DFT results

C2H2(ads) → CHC(ads) + H(ads) on Rh(111) at a CH3C precoverage of 4.0 nm⁻² (1.01 nm² cell) was studied in r2SCAN+rVV10//rev-vdW-DF2 (remark: the same calculation in rev-vdW-DF2 missed its lab check on clean surfaces' barriers; the slab's lower magnetic state isn't used), where its activation barrier from the adsorbed reactant equals 0.97 eV, its reverse activation barrier from the separately adsorbed products equals 0.76 eV and its energy of the transition state less that on the clean surface, both relative to the gas equals 0.19 eV.